Simulation summary

| Crystal | Space group | Method | Result |
|---|---|---|---|
| VFe5Ni6 | C2/m | r²SCAN | resistivity × MFP, worst axis 14.2 ×10⁻¹⁶ Ω m²; transport spin polarization Pt -3 % |
| RbKPdAs | Ama2 | r²SCAN+rVV10 | ħω_p 2.00 eV; r.m.s. Fermi speed 3.84 ×10⁵ m/s; product of resistivity and mean free path 49.1 ×10⁻¹⁶ Ω m²; minimum plasma frequency 0.42 eV; maximum plasma frequency 3.35 eV; ρλ product along the best axis 17.7 ×10⁻¹⁶ Ω m² |